First-principles data

cadmium mercury telluride (CdHgTe2) (space group P3m1), (11-20) surface, 9.2 Å thick layer by DFT-HSE06 -> average nearest-neighbor distance 2.779 angstrom, slab thickness d between the centres of the outermost atoms 7.365 angstrom, minimum distance between any two atoms 2.753 angstrom
tantalum tungsten molybdenum selenide (TaWMo2Se8) (space group Imm2), vanadium dopant on a Mo site, site fraction 1/4 by r2SCAN+D3(BJ) -> cell length a 3.344 angstrom, unit-cell parameter b 25.65 angstrom, cell parameter along the c axis 5.795 angstrom, average distance from the dopant site to its 6 nearest neighbors 2.485 angstrom, relative change in volume per atom -0.526 %